DFT results

* RuCr2S5 in P-1: r2SCAN+rVV10 density 4.73 g/cm³, energy above competing phases 93 meV/atom, cohesive energy 4.54 eV/atom
* ordered Hg0.2Cd0.8S in I-4: HSE computed least direct gap 1.77 eV
* Ga2NiSb3 in P4/mmm: r2SCAN+rVV10 density 7.22 g/cm³, energy above competing phases 326 meV/atom, cohesive energy 3.13 eV/atom, states at Fermi level 0.50 per eV per atom
* CoMg2O4 in P4122: HSE volume 10 Å³ per atom
* ordered Ba0.5Sr0.5Hf0.5Ti0.5O3 in F-43m: r²SCAN net magnetic moment 0.0 μB per atom
* TiVO7N in P21/m: r2SCAN+rVV10 net magnetic moment 0.0 μB per atom
* Sn2BaO5 in Cmmm: r²SCAN computed band gap 1.3 eV
* Li4IrO4 in I4/m: r2SCANh computed band gap 2.3 eV
* Nb3Mg5O12 in R3c, (10-11) surface plane: GGA-PBEsol surface energy 1.4 J/m²
* Ru2TiTe6 in Pnnm, without spin polarization: r2SCAN+rVV10 density 7.41 g/cm³, cohesive energy 4.05 eV/atom, states at Fermi level 0.53 per eV per atom
* BiSbPo2Te in P21/m, start: HSE06: G₀W₀@HSE06 with spin-orbit coupling margin of the class by G0W0 0.19 eV, inversion energy by G0W0 (negative if inverted) -0.94 eV, lasting inversion energy by G0W0 -0.19 eV
* CoMn3Ta2 in R-3m, (10-14) surface plane: r²SCAN surface energy 2.8 J/m²
* Mn3Al2C in P4132: GGA-PBEsol shear modulus 108 GPa, Young's modulus 275 GPa
* silicon diiodide in R-3, (10-10) surface plane: r²SCAN surface energy 0.0 J/m²
* Zn2CoMnO4 in Pm, start: HSE06: DFT (HSE06) band gap of the HSE06 run from which G0W0 starts 1.22 eV
* Ni2O in Pn-3m, double counting: following, bands: r2scan, kelvin: 600: r2SCAN+DMFT at 600 K share of one kind of magnetic ion in the states at the poorer edge of the gap by DMFT 0.00 %